First-principles data

- K2Li4LaAcAs4 in C2/m: r²SCAN ε(0) 18
- rhombohedral Cd3Zn4Se7 in R3: r2SCAN+rVV10 mean atomic volume 25 Å^3/atom
- hexagonal TeAsCl in P6_3mc: HSE06+D3 a 3.871 angstrom, cell parameter along the c axis 12.38 angstrom, density ρ 4.922 g/cm³, mean nearest-neighbor separation 2.744 angstrom
- cubic YZrZn2 in Fm-3m: HSE density of electronic states g(E) within roughly 0.2 eV on either side of the Fermi level 0.638 states/eV per atom, mean Fermi velocity ⟨vF⟩ 3.583 10⁵ m/s, G_VRH 44.84 GPa, isotropic Young's modulus in the Voigt–Reuss–Hill (VRH) scheme 113.9 GPa, elastic stiffness constant C11 118.0 GPa, elastic stiffness constant C12 64.83 GPa
- trigonal ordered Hf0.75Ti0.25Se1.25Te0.75 in P3m1: HISS density of electronic states g(E) within roughly 0.4 eV on either side of the Fermi level 0.166 states/eV per atom
- GeInF5 in C2/c: sX-LDA theoretical lowest direct band-gap energy E_dir 4.379 eV
- rhombohedral CaAgSeCl in R-3m, +3% biaxial strain in the (0001) plane: r2SCAN+D3(BJ) theoretical lowest direct band-gap energy E_dir 2.087 eV
- Sr2Ru in Fm-3m: GGA-PBEsol theoretical band gap Eg 0.0 eV
- rhombohedral CdSnPAs in R3m: r²SCAN a 4.255 angstrom, cell parameter along the c axis 20.79 angstrom, density ρ 5.151 g/cm³, mean nearest-neighbor separation 2.534 angstrom
- CdHe2HfF6 in Fm-3m: GGA-PBEsol (remark: doubtful: two programs disagree under PBEsol; without LO-TO splitting) maximum zone-center phonon frequency (no LO-TO splitting) 656 1/cm
- tetragonal Ni5GaAs in P4/mmm: GGA-PBEsol elastic stiffness constant C33 272.7 GPa, elastic stiffness constant C44 112.6 GPa, Poisson's ratio (Hill) 0.309, polycrystalline longitudinal sound velocity 5.922 km/s, transverse wave speed cT in a polycrystalline solid 3.114 km/s, Debye temperature from elastic wave velocities 455.5 K
- triclinic Pt2Te2Cl3F in P1: r2SCAN+rVV10 harmonic average of the effective mass of holes over crystal directions 1.148 m_e, G_VRH 13.41 GPa, isotropic Young's modulus in the Voigt–Reuss–Hill (VRH) scheme 34.27 GPa, Γ-point frequency of the computational cell's topmost phonon branch 350.2 1/cm, Poisson's ratio (Hill) 0.278